Simulation summary

With r²SCAN+SOC, we obtain for the neutral point defect V(Al) in trigonal AlNbCN (P3m1, trigonal) (relative to the pure elements, supercell of 36 atoms) an energy of formation of 2.13 eV.
With PET-MAD-S 1.6 (machine-learned potential), we obtain for monoclinic Ga4Se3STe2 (Cm, monoclinic) a modulus of rigidity (Hill average) of 19.42 GPa, a modulus of elasticity (Hill average) of 47.12 GPa, an ω_max(Γ) of the simulation cell of 334.6 cm-1, an alloy formation enthalpy from the I41md parent compounds Ga2Se2Te and Ga2S2Te of 0.876 meV atom⁻¹, a Poisson's ratio (Voigt–Reuss–Hill average) of 0.213 and a longitudinal sound speed in the polycrystalline material of 3.354 km/s.
Calculations on a thin film exposing the (001) face of TaPd2 (approx. thickness 12 Å, Ni instead of the outermost Pd) with HSE06 yield a theoretical E_g of 0.00 eV.
With r²SCAN, we obtain for a neutral In-on-Al antisite (site 1 of 4) in InAl2Sb3 (Pm) (48-atom cell, from the pure elements) an energy of formation of 0.12 eV.
With LDA+U, we obtain for the (010) face of monoclinic PbCuF4 (C2/m, monoclinic) (5.7 Å thick layer) (remark: doubtful: it includes the strain energy of another functional's geometry) a surface energy γ of 0.55 J/m^2.
With HSE06, we obtain for the neutral point defect V(Ba) (site 1 of 2) in trigonal Ba3FeTa2O9 (P-3m1, trigonal) (30-atom simulation cell) a net magnetic moment of the simulation cell (spin only) of 10 μB and a maximum site-projected spin moment of 4.153 μB.
Calculations on Eu substituting for Ca in CaPd6Bi (P4/mmm) (1 in 4) with PBEsol yield a ΔE_sub of -0.31 eV.
With LDA, we obtain for the (100) face of monoclinic Al5P2As3 (C2, monoclinic) (4.4 Å thick layer) a CBM depth below vacuum of 4.80 eV.
With SOGGA, we obtain for the (100) face of tetragonal Zn4STe3 (I-42m, tetragonal) (14.7 Å thick layer) an ionisation energy of 4.73 eV.
Calculations on the point defect Sb(Te) in tetragonal Mg2SeTe (P4/mmm, tetragonal) (substituted fraction x = 1/8) with PET-OMAD-S (machine-learned potential) yield a ΔE_sub of 1.89 eV.
With HSE06, we obtain for a thin film exposing the (010) face of NiYb (approx. thickness 10 Å, Pt instead of the outermost Ni) (remark: doubtful: this k-mesh is coarse for a metal) a work function φ of 3.48 eV.
With vdW-DF-C09, we obtain for a thin film exposing the (001) face of Fe2Co (approx. thickness: 12 Å, orientation: {110} (parent cubic basis)) an average DOS within approximately ±0.2 eV of the Fermi level of 0.891 states/eV per atom, a spin polarization near the Fermi level of -46.49 % and a maximum site-projected spin moment of 2.671 μB.
Calculations on the point defect Ga(B) (9-fold site) in orthorhombic Ta3B4 (Immm, orthorhombic) (substituted fraction x = 1/20) with HSE06 yield an average DOS within approximately ±0.4 eV of the Fermi level of 0.239 states/eV per atom.
With HSE06+D3(BJ), we obtain for a two-dimensional crystal of trigonal GeSeTe (P3m1, trigonal) (number of layers: 1) (remark: doubtful: it includes the strain energy of another functional's geometry) an E_f of 0.13 eV per atom.
With HSE06, we obtain for the neutral point defect V(Ga) in hexagonal Sc3RuRh2Ga3 (P-62m, hexagonal) (27-atom simulation cell) an average DOS within approximately ±0.4 eV of the Fermi level of 0.547 states/eV per atom.
With r²SCAN, we obtain for the (100) face of tetragonal BaMn2Ge2 (I4/mmm, tetragonal) (6.0 Å thick layer) (remark: doubtful: it includes the strain energy of another functional's geometry) a surface energy γ of 1.13 J/m^2.